crystal  case  theory  remark  energy of the substitutional Mo above the most stable state of Mo there [eV]
Mo diffusion along the coincidence interface of Ru(0001) with Ta-terminated WC-type TaN(0001)  near-coincidence 16:13 cell, rotated through 13.9°, TaN layer under 2.2% and 2.2% in-plane strain  r2SCAN  this method missed its lab check; an idealized interface  0.00